Calculated properties

We ran DFT (r2SCAN) on C_O + H near the interface of amorphous SiO2 on amorphous InGaZnO4 (distance from interface 1 into the amorphous SiO2: 1.2 Å) (remark: one site in one model; includes a wider rearrangement of the stack; an unsure charge correction; its depth differs with its charge; the passivant doesn't stay bonded at the defect; not checked against measurements) and found that its binding energy versus interstitial H 4.1 Å into amorphous SiO2, positive if bound, p-type limit with EF at the a-InGaZnO4 VBM is -0.11 eV.